First-principles data

Mg3Zn2HgO6 (100) surface in #5, 4.9 Å thick layer | DFT (PBEsol) | E_vac − E_VBM 5.8 eV
wurtzite indium(III) antimonide (11-20) surface in #186, 6.8 Å thick layer | MACE-MPA-0 (machine-learned potential) | surface energy per unit area 0.4 J m⁻²
WMoSe2Te2 in #156, Bi atom occupying a Te lattice site (BiTe) (next to 3 W), site fraction 1/8 | r2SCAN+D3(BJ)-ATM (remark: doubtful: the moment doesn't fit the electron count, so bands are partly filled on this k-mesh) | net magnetic moment of the simulation cell (spin only) 0.845 μ_B | maximum local spin moment 0.085 μ_B
VAu4 (110) surface in #87, 13.6 Å thick layer | DFT (PBEsol) | average nearest-neighbor distance 2.763 Å | z_max − z_min of the slab's atomic positions 12.45 Å | minimum atomic pair distance r_min 2.699 Å
NaLiBi2O6 in R32 | SevenNet-l3i5+D3(BJ) (machine-learned potential) | E_f -1.2 eV atom⁻¹
boron nitride (BN) in #187 | rev-vdW-DF2 | unit-cell parameter a 2.513 Å | unit-cell edge length c 6.496 Å | ρ 2.320 g/cm^3 | average nearest-neighbor distance 1.451 Å | mean layer spacing 3.248 Å [experimental value: a = 2.504, c = 6.661 Å (α, hexagonal); BN (hexagonal B12): density = 2.25 g/cm³ (X-ray density)]
HfNiSi in #119, neutral Ni vacancy (VNi), biaxially strained by -0.75% in the (001) plane (ordered-cell indices), supercell of 24 atoms | DFT (PBE) | average outward displacement of the defect's nearest neighbors -0.069 Å | largest host-atom relaxation distance 0.232 Å
zinc-blende ZnSe in F-43m, (110) surface, 7.9 Å film | Stillinger-Weber (force field) | surface energy per unit area 1.0 J m⁻² [experimental value: surface energy = 0.6 J/m² ((110) face, fracture energy, fracture experiments)]
WMoSSe3 in Cm | r2SCAN+D3(BJ) | unit-cell parameter a 26.42 Å | unit cell dimension b 3.268 Å | unit-cell edge length c 5.657 Å | ρ 7.629 g/cm^3 | average nearest-neighbor distance 2.465 Å | β angle of the conventional unit cell 101.9 °
Fe2P-type palladium silicide (10-10) surface, 11.2 Å thick layer | PET-OMAD-S (machine-learned potential) | surface energy per unit area 1.7 J m⁻²
NaSn2 in #12, Pb atom occupying a Sn lattice site (PbSn) (site 2 of 5), site fraction 1/16 | DFT (PBEsol) (remark: doubtful) | DOS within ~0.4 eV of EF 0.198 states/eV per atom
Sr2ZrNbO6 in #225 | DFT (PBE) | calculated band-gap energy 0.0 eV
Ti2HfCN2 in #139 | PET-OMAD-S (machine-learned potential) | minimum optical phonon frequency ω_min at the Γ point (imaginary modes negative) 172.3 cm-1
PtInAl in #216 | DFT (PBE) | DOS within ~0.2 eV of EF 0.390 states/eV per atom | Fermi velocity averaged over the Fermi surface 10.69 10⁵ m/s
δ-titanium dihydride (110) surface in #225, 7.8 Å thick layer | r2SCAN meta-GGA | WF 3.1 eV
Ge2Si in #12, Mn atom occupying a Si lattice site (MnSi) (next to 4 Ge), doped with 25% manganese | r2SCAN meta-GGA | unit-cell parameter a 20.83 Å | unit cell dimension b 3.960 Å | unit-cell edge length c 6.858 Å | mean dopant-site bond length (CN = 4) 2.449 Å | relative variation of the volume per atom 1.603 %
GaAlB2N4 in #160, Ge atom occupying a Ga lattice site (GeGa), site fraction 1/4 | DFT (PBEsol) | unit-cell parameter a 2.852 Å | unit-cell edge length c 28.33 Å | mean dopant-site bond length (CN = 4) 1.828 Å | relative variation of the volume per atom -0.533 %
antifluorite lithium selenide, Cl atom occupying a Se lattice site (ClSe), site fraction 1/16 | revPBE (remark: doubtful: the moment doesn't fit the electron count, so bands are partly filled on this k-mesh) | net magnetic moment of the simulation cell (spin only) 0.531 μ_B | maximum local spin moment 0.010 μ_B
ScNbGa2, (110)-oriented slab, t ≈ 8 Å, outermost Nb atoms replaced with Ta | DFT (PBEsol) | DOS within ~0.2 eV of EF 0.756 states/eV per atom
In2GaP2As in #119 | DFT-LDA | cell volume per atom 24 A^3/atom
WMoGeSi3 in #38 | PET-MAD-S 1.6 (machine-learned potential) | cell volume per atom 14 A^3/atom
SnSi2 in I-4m2 | GFN1-xTB (tight binding) | cell volume per atom 25 A^3/atom
Be9Mg2Ga in P-62m | DFT (PBEsol) | DOS within ~0.4 eV of EF 0.176 states/eV per atom | Voigt–Reuss–Hill shear modulus 60.51 GPa | Young's modulus E in the Hill approximation 146.4 GPa | Γ-point frequency of the computational cell's topmost phonon branch 612.5 cm-1
magnesium hafnate (MgHfO3) in #148 | DFT (PBE) | unit-cell parameter a 5.334 Å | unit-cell edge length c 14.23 Å | ρ 7.127 g/cm^3 | average nearest-neighbor distance 2.044 Å | average distance from Hf to its 6 nearest neighbors 2.104 Å